Q: What does hybrid DFT (HSE06) give for Cr substituting for Bi in rhombohedral BiFeO3 (space group R3c) (1 in 8)?
A: The calculated largest gap near E_F is 3.278 eV, the calculated energy gap between occupied and unoccupied states is 3.278 eV, the net μ_spin per cell is 3 μ_B and the largest atomic spin magnetic moment is 4.072 μ_B.

Q: What does DFT (r2SCAN) give for a neutral Te interstitial in Cd8S6SeTe (space group R3m) (48-atom cell)?
A: The calculated largest gap near E_F is 0.564 eV and the calculated energy gap between occupied and unoccupied states is 0.564 eV.

Task: estimate the DFT-LDA result for PdTeI (space group P42/mmc) (remark: doubtful).
Answer: electronic DOS in a window of about ±0.4 eV centered on the Fermi energy 0.425 states/eV per atom

Task: estimate the TM result for the (11-20) surface plane of Cl6MgRbRh (space group P312, No. 149) (film thickness 6.2 Å).
Answer: ionization energy 6.9 eV